Computed values

crystal; case; functional; mass-weighted structural difference ΔQ = (Σ m_i ΔR_i²)^½ between charge states 0 and -1 [amu^½ Å]; largest shift in atomic position between the relaxed 0 and -1 charge states [Å]
C-type Y2O3; Cl substituting for O, total magnetization (μB): 1 for q = 0, 2 for q = -1; hybrid DFT (HSE06); 2.80; 0.15